{"compound": "tetragonal Ir2MnMo", "space_group": "P4/mmm", "method": "PBEsol+DMFT", "largest lasting magnetic moment of any d shell in the paramagnetic regime [μB]": 1.156, "max. d-shell μ_inst [μB]": 2.311}
{"compound": "fct CoPt", "system": "Na at the Co position, 1 in every 16 substituted", "method": "PBEsol+DMFT", "largest lasting magnetic moment of any d shell in the paramagnetic regime [μB]": 1.437, "max. d-shell μ_inst [μB]": 1.845}
{"compound": "trigonal Ni3RhSe8", "space_group": "P-3m1", "system": "two-dimensional (2D) nanosheet, 1L", "method": "PBEsol+DMFT", "largest lasting magnetic moment of any d shell in the paramagnetic regime [μB]": 0.036, "max. d-shell μ_inst [μB]": 1.207, "quasiparticle mass renormalization": 1.033}
{"compound": "monoclinic Co2FeNPd", "space_group": "P2/m", "method": "PBEsol+DMFT", "largest lasting magnetic moment of any d shell in the paramagnetic regime [μB]": 2.345, "max. d-shell μ_inst [μB]": 2.654}